| formula | symmetry | theory | electrons per atom (filled shells, S 3p) | band centre from the valence band top (filled shells, S 3p) [eV] |
|---|---|---|---|---|
| SnScCuS₃ | Pnma, #62 | DFT (r2SCAN) | 4.8 | -3.24 |